[r2SCAN with semicore states] non-crystalline InGaZnO4, O atom (bonded to 1 In and 2 Ga at 1.81 to 2.07 Å), undefected host, quenched structure no. 6 (remark: such values missed their lab check; a learned potential made the glass): ¹⁷O quadrupolar coupling constant C_Q = 5.50 MHz